Computed values

PBEsol with the coupling to phonons run on Heusler Ru2TiAl [Fm-3m] finished: electronic specific heat coefficient γ = 13.03 mJ/(mol K²)
PBEsol with the coupling to phonons run on tetragonal NdSbTe [P4/nmm] finished: electronic specific heat coefficient γ = 2.32 mJ/(mol K²)
PBEsol with the coupling to phonons run on La2PdPtGe6 [P4mm] finished: electronic specific heat coefficient γ = 7.52 mJ/(mol K²)
PBEsol with the coupling to phonons run on tetragonal Sn3PtBa [I4mm] finished: electronic specific heat coefficient γ = 5.14 mJ/(mol K²)
PBEsol with the coupling to phonons run on hexagonal AlTiHf [P6_3/mmc] finished: electronic specific heat coefficient γ = 8.89 mJ/(mol K²)
PBEsol with the coupling to phonons run on LiBaSrPt3 [R3m] finished: electronic specific heat coefficient γ = 13.05 mJ/(mol K²)
PBEsol with the coupling to phonons run on hexagonal AuCaP [P6_3/mmc] finished: electronic specific heat coefficient γ = 1.17 mJ/(mol K²)
PBEsol with the coupling to phonons run on hexagonal TaInS2 [P-6m2] finished: electronic specific heat coefficient γ = 4.55 mJ/(mol K²)